r²SCAN+rVV10 gives RbTlSnSe₃ in C2/m a band centre from the valence band top (filled shells, Sn 5s) of -7.87 eV, an electrons per atom (filled shells, Sn 5p) of 2.1, an electrons per atom (filled shells, Se 4p) of 4.7 and a band centre from the valence band top (filled shells, Se 4p) of -1.62 eV. r²SCAN+rVV10 predicts that Hg₃SeS in P2₁/m has a field gradient Vzz (Se) of 8.64 ×10²¹ V/m², a field gradient's asymmetry (Se) of 0.70, a field gradient Vzz (S) of -5.38 ×10²¹ V/m², a field gradient's asymmetry (S) of 0.52, a quadrupole coupling size (S) of 9.02 MHz and a highest NQR line (S) of 4.71 MHz. r²SCAN predicts that Na₃PdGa₃O₈ in R3̄m has an electron effective mass of 1.00 m_e. r²SCAN+rVV10 shifted to the HSE06 gap gives AlSCl in Pca2₁ a refractive index at long wavelengths of 1.91, an electronic permittivity of 3.65, a refractive index at 589 nm of 1.95, a birefringence at long wavelengths of 0.051, a birefringence at 589 nm of 0.059 and a Abbe number of 32. r²SCAN predicts that Zr₄AuGa₃ in Pmm2 has a formation energy of -0.65 eV/atom. r²SCAN predicts that RhCuZnGa in Pmmm has an interband ε2 (0.5 eV) of 52, an interband ε2 (0.75 eV) of 32, an interband ε2 (1 eV) of 21, an interband ε2 (1.25 eV) of 14, an interband ε2 (1.5 eV) of 9.9 and an interband ε2 (2 eV) of 7.0. r²SCAN predicts that Hf(SO₄)₂ in Pnma has a field gradient Vzz (Hf) of -9.76 ×10²¹ V/m², a field gradient's asymmetry (Hf) of 0.78, a quadrupole coupling size (Hf) of 795 MHz and a highest NQR line (Hf) of 159 MHz. r²SCAN+U predicts that Y₃Ga₃Cr₂O₁₂ in Ia3̄d has an electron effective mass of 0.51 m_e. r²SCAN+rVV10 predicts that PbOsCl₆ in C2/c has a magnetic moment of 0.00 μB/atom. r²SCAN predicts that ZnAl₂ in I4/mmm has a unscreened plasma energy of free electrons of 11.80 eV, a least unscreened plasma energy over polarisations of 11.38 eV, a lowest plasmon of 15.49 eV, a plasmonic quality −ε1/ε2 at 633 nm of 0.62, a sunlight absorbed by an opaque piece of 12 % and a daylight through a 10 nm film of 7 %. r²SCAN+U predicts that MnInF₆ in P1̄ has an effective density of valence states at 300 K of 6.2e+19 per cm³, a distance to the next valence band of its spin of 1.83 eV and a distance to the valence top of the other spin of 2.15 eV. r²SCAN gives Sc₃PtGa₂Al₃ in P6̄2m a states at the Fermi level of 0.24 per eV per atom.